Benchmark for Pt12Si5 (I4/m)

Density. Calculations give 16.42 g/cm³ with r2SCAN meta-GGA. Experiment gives 16.11 g/cm³ (β, Ni12P5 type).